DFT results

Crystal & Symmetry & Method & Bulk elastic modulus [GPa] \\
\hline
W2Ta2SeSTe6 & Pm & MACE-MPA-0 (machine-learned potential) & 23 \\
In$_{2}$Al$_{2}$As$_{2}$SbP & Pm & DFT-LDA & 65 \\
ordered Zr$_{0.2}$Ti$_{0.8}$N & R$\bar{3}$m & SevenNet-0 (machine-learned potential) & 272 \\
SiGe$_{3}$N$_{4}$O$_{2}$ & P1 & DFT (PBEsol) & 88 \\